According to r²SCAN+U, Cs2MnO3 in Cmcm (remark: the magnetic order is undecided) has a magnetic moment per atom of 0.50 μB per atom.
At the DFT-r2SCAN level, Pr2MgNiO6 in P6_3mc (remark: 4f moments left out) shows a magnetic moment per atom of 0.00 μB per atom.
According to DFT-r2SCAN, ScAlO3 in C2/m has a magnetic moment per atom of 0.00 μB per atom.
According to DFT-r2SCAN, Bi2O2Se in I4/mmm has a magnetic moment per atom of 0.00 μB per atom.
At the r²SCAN+rVV10 level, AgCuCdAlSe4 in I-4 shows a magnetic moment per atom of 0.00 μB per atom.
According to r²SCAN+rVV10, CsNaSb in C2/m has a magnetic moment per atom of 0.00 μB per atom.
According to HSE06+D3, AgAlGeTe4 in I-4 has a magnetic moment per atom of 0.00 μB per atom.
At the DFT-r2SCAN level, BaSbTe3 in P21/c shows a magnetic moment per atom of 0.00 μB per atom.
According to r²SCAN+rVV10, CsCuZrSe3 in Cmcm has a magnetic moment per atom of 0.00 μB per atom.
At the DFT-r2SCAN level, Ag2Hg2AsI3 in P-4m2 shows a magnetic moment per atom of 0.00 μB per atom.
At the DFT-HSE06 level, In6MoO12 in R-3 shows a magnetic moment per atom of 0.00 μB per atom.
At the DFT-r2SCAN level, ErTi2Pt9 in P4/mmm (remark: 4f moments left out) shows a magnetic moment per atom of 0.00 μB per atom.
At the DFT-HSE06 level, LiSiC in P6_3/mmc shows a magnetic moment per atom of 0.00 μB per atom.
At the DFT-r2SCAN level, wolframite-type MgWO4 shows a magnetic moment per atom of 0.00 μB per atom.
According to r²SCAN+rVV10, Cd2GeTe4 in I-4 has a magnetic moment per atom of 0.00 μB per atom.
According to r²SCANh, BaTa6O16 in Amm2 has a magnetic moment per atom of 0.00 μB per atom.
At the r²SCAN+rVV10 level, pilsenite (Bi4Te3) in R-3m shows a magnetic moment per atom of 0.00 μB per atom.
According to vdW-DF-cx, Sb2Te5 in R-3m has a magnetic moment per atom of 0.00 μB per atom.
According to DFT-HSE06, Cd2Au2O7 in Fd-3m has a magnetic moment per atom of 0.00 μB per atom.
According to DFT-r2SCAN, Ga5N4 in P3m1 has a magnetic moment per atom of 0.00 μB per atom.
According to DFT-r2SCAN, NaLuCd2Te4 in P-3m1 has a magnetic moment per atom of 0.00 μB per atom.
According to r²SCAN+rVV10, Os4Te3Se5 in Pm has a magnetic moment per atom of 0.00 μB per atom.
According to DFT-r2SCAN, 2H-BaCoO3 (remark: the magnetic order is undecided) has a magnetic moment per atom of 0.20 μB per atom.
According to DFT-r2SCAN, Y2Zr3Rh2 in C2/c has a magnetic moment per atom of 0.00 μB per atom.